HSEsol predicts that PbSnZnSe3 [I4mm, no. 107] has a volume of 25.2 Å³ per atom.
GGA-PBEsol predicts that LuNi4Cu3O12 [Im-3, no. 204] has a volume of 9.0 Å³ per atom.